Calculated properties

| Crystal | Theory | Remark | Result |
|---|---|---|---|
| a single Mo adatom on two layers of pseudomorphic Rh on Ir(111) | transition-state theory on PBEsol | not checked against measurements; the added element's arrangement is assumed | adatom hop rate per path along the easy diffusion direction at 25 °C 5700 s⁻¹; adatom hop rate per path along the easy diffusion direction at 100 °C 330000 s⁻¹; adatom hop rate per path along the easy diffusion direction at 250 °C 3.4e+07 s⁻¹; adatom hop rate per path along the easy diffusion direction at 400 °C 4.5e+08 s⁻¹ |
| lone Co adatom on an Ge-doped Co(0001) surface (1/4 of top-layer sites substituted) | transition-state theory on r²SCAN+rVV10 with RPBE's prefactor | not checked against measurements; the program warned about an electronic state; the added element's arrangement is assumed | adatom hop rate per path along the easy diffusion direction at 25 °C 5.1e+06 s⁻¹; adatom hop rate per path along the easy diffusion direction at 100 °C 6.9e+07 s⁻¹; adatom hop rate per path along the easy diffusion direction at 250 °C 1.3e+09 s⁻¹; adatom hop rate per path along the easy diffusion direction at 400 °C 6.9e+09 s⁻¹ |
| single Ru adatom on one layer of pseudomorphic Ta on Mo(110) | transition-state theory on RPBE with r²SCAN+rVV10's prefactor | not checked against measurements; the added element's arrangement is assumed | adatom hop rate per path along the easy diffusion direction at 25 °C 5.7 s⁻¹; adatom hop rate per path along the easy diffusion direction at 100 °C 1200 s⁻¹; adatom hop rate per path along the easy diffusion direction at 250 °C 520000 s⁻¹; adatom hop rate per path along the easy diffusion direction at 400 °C 1.5e+07 s⁻¹ |
| single Cu adatom on one layer of pseudomorphic Ir on Ru(0001) | transition-state theory on RPBE with r²SCAN+rVV10's prefactor | not checked against measurements; the added element's arrangement is assumed | adatom hop rate per path along the easy diffusion direction at 25 °C 2.8e+10 s⁻¹; adatom hop rate per path along the easy diffusion direction at 100 °C 6.6e+10 s⁻¹ |
| a single Cu adatom on Rh(111) under 1.5% of biaxial compression | transition-state theory on RPBE with PBEsol's prefactor | not checked against measurements; only a scale, as the barrier is under 3 kT | adatom hop rate per path along the easy diffusion direction at 250 °C 2.3e+11 s⁻¹; adatom hop rate per path along the easy diffusion direction at 400 °C 3.7e+11 s⁻¹ |
| H monomer on Cu(110) | transition-state theory on RPBE with r²SCAN+rVV10's prefactor | the same calculation in r2SCAN+rVV10 missed its lab check on barriers; only a scale, as the barrier is under 3 kT | adatom hop rate per path along the easy diffusion direction at 400 °C 1.6e+12 s⁻¹ |
| a single Co adatom on one layer of pseudomorphic Ru on Ta(110) | transition-state theory on r²SCAN+rVV10 | not checked against measurements; it's partly embedded in the top layer; functionals disagree on its spin; the slab's magnetism may be an artefact; the clean slab's structure differs between functionals; the added element's arrangement is assumed; the prefactor is assumed, and may be tenfold off | adatom hop rate per path along the easy diffusion direction at 25 °C 540 s⁻¹; adatom hop rate per path along the easy diffusion direction at 100 °C 72000 s⁻¹; adatom hop rate per path along the easy diffusion direction at 250 °C 2e+07 s⁻¹; adatom hop rate per path along the easy diffusion direction at 400 °C 4.9e+08 s⁻¹ |
| Zn_1 on monolayer MoS2 | transition-state theory on PBEsol with r²SCAN+rVV10's prefactor | the same calculation in r2SCAN+rVV10 missed its lab check on barriers; only a scale, as the barrier is under 3 kT | adatom hop rate per path along the easy diffusion direction at 25 °C 1.8e+11 s⁻¹; adatom hop rate per path along the easy diffusion direction at 100 °C 2.4e+11 s⁻¹; adatom hop rate per path along the easy diffusion direction at 250 °C 3.3e+11 s⁻¹; adatom hop rate per path along the easy diffusion direction at 400 °C 3.9e+11 s⁻¹ |
| single Mo adatom on W(110) with In in a quarter of its top layer | transition-state theory on RPBE with r²SCAN+rVV10's prefactor | not checked against measurements; the added element's arrangement is assumed | adatom hop rate per path along the easy diffusion direction at 25 °C 2.7e-22 s⁻¹; adatom hop rate per path along the easy diffusion direction at 100 °C 2.5e-15 s⁻¹; adatom hop rate per path along the easy diffusion direction at 250 °C 2.2e-07 s⁻¹; adatom hop rate per path along the easy diffusion direction at 400 °C 0.0054 s⁻¹ |